Simulation summary

We ran DFT-r2SCAN on Pr2Ru3Ge5 (space group Ibam) and found that its N_5d(E$_F$) of Pr in states/(eV·Pr atom) is 0.15, its N_4d(E$_F$) of Ru in states/(eV·Ru atom) is 0.24, its N_4s(E$_F$) of Ge in states/(eV·Ge atom) is 0.010 and its N_4p(E$_F$) of Ge in states/(eV·Ge atom) is 0.094.

When Sr2ZnGeSi2 (space group P63/mmc) is calculated with DFT-r2SCAN, the N_4d(E$_F$) of Sr in states/(eV·Sr atom) is 0.31, the N_3d(E$_F$) of Zn in states/(eV·Zn atom) is 0.017, the N_4s(E$_F$) of Ge in states/(eV·Ge atom) is 0.008, the N_4p(E$_F$) of Ge in states/(eV·Ge atom) is 0.37 and the N_3p(E$_F$) of Si in states/(eV·Si atom) is 0.28.

When Ni$_6$AlSi (space group P4/mmm, tetragonal) is calculated with DFT-r2SCAN, the N_3d(E$_F$) of Ni in states/(eV·Ni atom) is 0.71, the N_3p(E$_F$) of Al in states/(eV·Al atom) is 0.19 and the N_3p(E$_F$) of Si in states/(eV·Si atom) is 0.21.

When ZrNbSb (space group Pnma, orthorhombic) is calculated with DFT-r2SCAN, the N_4d(E$_F$) of Zr in states/(eV·Zr atom) is 0.63, the N_4d(E$_F$) of Nb in states/(eV·Nb atom) is 0.57, the N_5s(E$_F$) of Sb in states/(eV·Sb atom) is 0.009 and the N_5p(E$_F$) of Sb in states/(eV·Sb atom) is 0.079.

When YZrFe$_2$Ge$_2$C (space group Cm, monoclinic) is calculated with DFT-r2SCAN, the N_4d(E$_F$) of Y in states/(eV·Y atom) is 0.39, the N_4d(E$_F$) of Zr in states/(eV·Zr atom) is 0.59, the N_3d(E$_F$) of Fe in states/(eV·Fe atom) is 0.44, the N_4s(E$_F$) of Ge in states/(eV·Ge atom) is 0.008, the N_4p(E$_F$) of Ge in states/(eV·Ge atom) is 0.12 and the N_2p(E$_F$) of C in states/(eV·C atom) is 0.11.

We ran DFT-r2SCAN on SrTiRh (space group P4/nmm, tetragonal) and found that its N_4d(E$_F$) of Sr in states/(eV·Sr atom) is 0.63, its N_3d(E$_F$) of Ti in states/(eV·Ti atom) is 1.59 and its N_4d(E$_F$) of Rh in states/(eV·Rh atom) is 0.26.

When LaCu4Zn (space group F-43m) is calculated with DFT-r2SCAN, the N_5d(E$_F$) of La in states/(eV·La atom) is 0.73, the N_4f(E$_F$) of La in states/(eV·La atom) is 0.17, the N_3d(E$_F$) of Cu in states/(eV·Cu atom) is 0.14 and the N_3d(E$_F$) of Zn in states/(eV·Zn atom) is 0.004.

When La$_2$Ni$_3$Si$_6$ (space group Cmmm, orthorhombic) is calculated with DFT-r2SCAN, the N_5d(E$_F$) of La in states/(eV·La atom) is 0.37, the N_4f(E$_F$) of La in states/(eV·La atom) is 0.061, the N_3d(E$_F$) of Ni in states/(eV·Ni atom) is 0.29 and the N_3p(E$_F$) of Si in states/(eV·Si atom) is 0.15.

We ran DFT-r2SCAN on Rb$_2$YOsO$_6$ (space group Fm$\bar{3}$m, cubic) and found that its N_4d(E$_F$) of Y in states/(eV·Y atom) is 0.31, its N_5d(E$_F$) of Os in states/(eV·Os atom) is 1.63 and its N_2p(E$_F$) of O in states/(eV·O atom) is 0.26.

When URh2B2C (space group I4/mmm, #139) is calculated with DFT-r2SCAN, the N_6d(E$_F$) of U in states/(eV·U atom) is 0.25, the N_5f(E$_F$) of U in states/(eV·U atom) is 0.77, the N_4d(E$_F$) of Rh in states/(eV·Rh atom) is 0.17, the N_2p(E$_F$) of B in states/(eV·B atom) is 0.050 and the N_2p(E$_F$) of C in states/(eV·C atom) is 0.094.

We ran DFT-r2SCAN on Rh$_2$TaIn (space group I4/mmm, tetragonal) and found that its N_4d(E$_F$) of Rh in states/(eV·Rh atom) is 0.41, its N_5d(E$_F$) of Ta in states/(eV·Ta atom) is 0.65, its N_5s(E$_F$) of In in states/(eV·In atom) is 0.003 and its N_5p(E$_F$) of In in states/(eV·In atom) is 0.17.

We ran DFT-r2SCAN on Pd$_5$Pt$_6$Zn (space group Immm, orthorhombic) and found that its N_4d(E$_F$) of Pd in states/(eV·Pd atom) is 1.39, its N_5d(E$_F$) of Pt in states/(eV·Pt atom) is 1.60 and its N_3d(E$_F$) of Zn in states/(eV·Zn atom) is 0.012.